DFT results

In3Si4S3 (P-3m1), (0001) surface; r2SCAN+rVV10; surface energy 0.13 J m⁻²
Nb2MoCN2 (P-6m2), (11-20) surface; r2SCAN meta-GGA; surface energy 3.10 J m⁻²
kesterite Ag<sub>2</sub>ZnSiS<sub>4</sub>, (211) slab; r2SCAN+rVV10; surface energy 0.65 J m⁻²
Ac3CBi (Pnma), (010) surface; r2SCAN meta-GGA; surface energy 0.62 J m⁻²